First-principles data

the reaction Rh(CH2CHCHCH2)(Cp)* + O* → Rh(cyclo[CCHCHCHCH])(CH2CHCHCH2)* + OH* on Rh(211) was studied in harmonic transition-state theory on RPBE//rev-vdW-DF2 (remark: an adsorbate's ring lies on the surface, and has nearly left its metal; DFT didn't follow the whole path), where its log10 of the reverse reaction rate per site in s⁻¹ at unit coverages and 300 °C equals -11.1. the reaction Cu(hfac)(vtms)* → Cu(vtms)* + hfac* on Al/Cu-terminated θ-CuAl2(101) (hfac: hexafluoroacetylacetonate, vtms: vinyltrimethylsilane, SiC5H12) was studied in harmonic transition-state theory on RPBE//rev-vdW-DF2 (remark: the surface itself rearranges), where its log10 of the reverse reaction rate per site in s⁻¹ at unit coverages and 300 °C equals 12.5. the reaction of adsorbed CH₃OH with adsorbed O to give adsorbed CH₃O and adsorbed OH on Mo(110) pre-covered with 10.7 O atoms per nm² (simulation cell of 1.12 nm² in the surface plane) was studied in harmonic transition-state theory on rev-vdW-DF2 (remark: this method missed its lab check on clean surfaces' barriers; the layer rearranges into a lower form than its reference; the layer has a lower arrangement that the search missed; the layer rearranges into a higher form than its reference, and a lower one may exist), where its log10 of the reverse reaction rate per site in s⁻¹ at unit coverages and 300 °C equals 1.9. the surface step Hf(CH₃)* + H* → Hf* + CH₄* on the Hf/N-terminated HfN(100) surface was studied in harmonic transition-state theory on r2SCAN+rVV10//rev-vdW-DF2 (remark: the same calculation in rev-vdW-DF2 missed its lab check on barriers; the saddle is only one stage's, and another may be higher; DFT didn't follow the whole path), where its log10 of the reverse reaction rate per site in s⁻¹ at unit coverages and 300 °C equals 11.3. Within harmonic transition-state theory on rev-vdW-DF2, the formation of SiH₂CH₃* and H* from SiH₃CH₃* on the Co/Si-terminated CoSi(100) slab with Co preadsorbed at an areal density of 20.5 nm⁻² (simulation cell of 1.17 nm² in the surface plane) (remark: this method missed its lab check on clean surfaces' barriers; an adsorbed state may be short-lived; only an estimate, as no saddle converged; may be too fast, as any rise to the separated fragments isn't counted) is found to have a log10 of the reverse reaction rate per site in s⁻¹ at unit coverages and 300 °C of 7.2. Within harmonic transition-state theory on RPBE//rev-vdW-DF2, the reaction Ru(C2H5)Cp(CO)2* + O* → Ru(C2H4)Cp(CO)2* + OH* on Ru(0001) (remark: a ligand is bound by another atom than usual; an adsorbate's ring lies on the surface, and has nearly left its metal) is found to have a log10 of the reverse reaction rate per site in s⁻¹ at unit coverages and 300 °C of -7.6. Within harmonic transition-state theory on optB88-vdW//rev-vdW-DF2, the reaction NH3* → NH2* + H* on Ir(211) precovered with 1.6 acac per nm² (1.82 nm² cell, acac: acetylacetonate) (remark: the same calculation in rev-vdW-DF2 missed its lab check on clean surfaces' barriers; the layer has a lower arrangement that the search missed; counts from the reactant's rearranged layer; the search may have missed a lower arrangement of the layer) is found to have a log10 of the reverse reaction rate per site in s⁻¹ at unit coverages and 300 °C of -0.2. Within harmonic transition-state theory on r2SCAN+rVV10//rev-vdW-DF2, the Mo₃Si(110) surface reaction SiH₂I₂* → SiHI₂* + H* (Si-terminated slab, 8.9 at./nm² of preadsorbed Si) (simulation cell of 1.35 nm² in the surface plane) (remark: the same calculation in rev-vdW-DF2 missed its lab check on clean surfaces' barriers; an adsorbed state may be short-lived; DFT didn't follow the whole path) is found to have a log10 of the reverse reaction rate per site in s⁻¹ at unit coverages and 300 °C of 2.2. Within harmonic transition-state theory on rev-vdW-DF2, the surface step SiH₄* + I* → SiH₃* + HI* on the Si-terminated TaSi₂(101̄2) surface carrying 6.5 preadsorbed I per nm² (simulation cell of 1.53 nm² in the surface plane) (remark: this method missed its lab check on clean surfaces' barriers; the surface itself rearranges; an adsorbed state may be short-lived; the layer rearranges into a higher form than its reference, and a lower one may exist; the barrier may be far too high, as the path may not begin at the reactant's lowest pose; the search may have missed a lower arrangement of the layer) is found to have a log10 of the reverse reaction rate per site in s⁻¹ at unit coverages and 300 °C of 5.5. the reaction Si3H8* → SiH3SiHSiH3* + H* on Si-terminated IrSi(011) (axes b < a < c) precovered with 2.5 CH2CHCH2 per nm² (1.57 nm² cell) was studied in harmonic transition-state theory on r2SCAN+rVV10//rev-vdW-DF2 (remark: the same calculation in rev-vdW-DF2 missed its lab check on clean surfaces' barriers; the layer rearranges into a higher form than its reference, and a lower one may exist; an adsorbate has partly split), where its log10 of the reverse reaction rate per site in s⁻¹ at unit coverages and 300 °C equals -7.5. Within harmonic transition-state theory on rev-vdW-DF2, the decomposition of SiH₂Cl₂* to SiH₂Cl* + Cl* over silicon-terminated NbSi₂(101̄2) with preadsorbed bromine (6.5 atoms/nm²) (simulation cell of 1.53 nm² in the surface plane) (remark: this method missed its lab check on clean surfaces' barriers; the surface itself rearranges; the layer rearranges into a higher form than its reference, and a lower one may exist; only an estimate, as no saddle converged) is found to have a log10 of the reverse reaction rate per site in s⁻¹ at unit coverages and 300 °C of 5.7 and a base-10 logarithm of the reaction probability per incident gas molecule at 300 °C, if not blocked by the layer of -11.9. the reaction AlH(CH3)2* → AlH(CH3)* + CH3* on Al-terminated RuAl(100) precovered with 11.2 CO per nm² (1.07 nm² cell) was studied in harmonic transition-state theory on r2SCAN+rVV10//rev-vdW-DF2 (remark: the same calculation in rev-vdW-DF2 missed its lab check on clean surfaces' barriers; the layer rearranges into a higher form than its reference, and a lower one may exist; an adsorbed state may be short-lived; the barrier may be too low, as DFT didn't follow the whole path), where its log10 of the reverse reaction rate per site in s⁻¹ at unit coverages and 300 °C equals 4.7.